rVV10 predicts that C32H34N2O2S2 (P-1) (at 4.5 GPa) (remark: doubtful: the cell isn't fully relaxed; without LO-TO splitting) has a top optical phonon of 3215 cm-1.
MACE-MPA-0 (machine-learned potential) gives SnSrSe2 (P4/mmm) (remark: without LO-TO splitting) a top optical phonon of 151 cm-1.
DFT (PBEsol) predicts that AlGa2BN4 (Pm) (remark: without LO-TO splitting) has a top optical phonon of 923 cm-1.
PET-OMat-S (machine-learned potential) predicts that Sn2Ni3Sb (Cmcm) (remark: without LO-TO splitting) has a top optical phonon of 267 cm-1.
MACE-MPA-0 (machine-learned potential) gives Rb2Al2PbSn (P4mm) (remark: without LO-TO splitting) a top optical phonon of 206 cm-1.
PET-OMAD-S+D3(BJ) (machine-learned potential) gives CBr3F (Pnma) (P = 3 GPa) (remark: without LO-TO splitting) a top optical phonon of 1039 cm-1.
r2SCAN meta-GGA predicts that B1 YAs (remark: without LO-TO splitting) has a top optical phonon of 176 cm-1.
HSE06 hybrid DFT predicts that Ti3Rh (Cmcm) (remark: without LO-TO splitting) has a top optical phonon of 359 cm-1.
DFT (PBEsol) predicts that Zn4RuMn (Immm) (remark: not the ground state; without LO-TO splitting) has a top optical phonon of 264 cm-1.
SevenNet-l3i5 (machine-learned potential) predicts that Ti2CrRuN4 (P-6m2) (remark: without LO-TO splitting) has a top optical phonon of 577 cm-1.
PET-OMat-S (machine-learned potential) gives PbAgLu (P6_3mc) (remark: without LO-TO splitting) a top optical phonon of 141 cm-1.
MACE-MPA-0 (machine-learned potential) gives GaCd2NaO4 (I-42m) (remark: without LO-TO splitting) a top optical phonon of 589 cm-1.
DFT (PBEsol) gives Cu2Pd3 (R-3m) (remark: without LO-TO splitting) a top optical phonon of 250 cm-1.
DFT-LDA gives ZrCoMnSi2 (I-4m2) (remark: doubtful; without LO-TO splitting) a top optical phonon of 481 cm-1.
rVV10 predicts that C8H10ClN3O (P-1) (P = 0.5 GPa) (remark: without LO-TO splitting) has a top optical phonon of 3437 cm-1.
MACE-MPA-0 (machine-learned potential) gives Co2Cu2Ni3 (C2/m) (remark: without LO-TO splitting) a top optical phonon of 256 cm-1.
DFT (PBEsol) gives Fe3As (Pm-3n) (remark: without LO-TO splitting) a top optical phonon of 378 cm-1.
MACE-MPA-0 (machine-learned potential) gives NiBa3 (Cmmm) (remark: without LO-TO splitting) a top optical phonon of 115 cm-1.
PET-OMat-S (machine-learned potential) gives TaTi5Pt2 (P-4m2) (remark: without LO-TO splitting) a top optical phonon of 331 cm-1.
SevenNet-0+D3(BJ) (machine-learned potential) gives CdSiCl6 (R-3) (remark: without LO-TO splitting) a top optical phonon of 420 cm-1.
SOGGA predicts that SrGeBr6 (R-3m) (remark: without LO-TO splitting) has a top optical phonon of 221 cm-1.
HSE06+D3 predicts that COSe (R3m) (remark: without LO-TO splitting) has a top optical phonon of 2067 cm-1.
PET-OMat-S (machine-learned potential) predicts that Ga2MnSbO8 (Cmmm) (remark: without LO-TO splitting) has a top optical phonon of 744 cm-1.
r2SCAN meta-GGA predicts that TiCaH4 (R-3m) (remark: without LO-TO splitting) has a top optical phonon of 1478 cm-1.
PET-MAD-S 1.6 (machine-learned potential) predicts that NaCsGeF6 (P312) (remark: without LO-TO splitting) has a top optical phonon of 593 cm-1.
r2SCAN meta-GGA predicts that BiSnIn3 (P2_1/m) (remark: without LO-TO splitting) has a top optical phonon of 117 cm-1.
rVV10 predicts that SnReS2Se2 (P-3m1) (remark: without LO-TO splitting) has a top optical phonon of 330 cm-1.
EAM (force field) gives NiMo2W (P4/mmm) (remark: without LO-TO splitting) a top optical phonon of 203 cm-1.
MACE-MPA-0 (machine-learned potential) predicts that Ni2Ru3La (P6/mmm) (remark: without LO-TO splitting) has a top optical phonon of 230 cm-1.
HSE06+D3(BJ) gives CH6F6N3As (R-3m) (P = 6 GPa) (remark: without LO-TO splitting) a top optical phonon of 3769 cm-1.
DFT (PBEsol) predicts that CsPbGeO3F (P-6m2) (remark: without LO-TO splitting) has a top optical phonon of 846 cm-1.
DFT (PBEsol) gives TaY2P3O (Immm) (remark: without LO-TO splitting) a top optical phonon of 578 cm-1.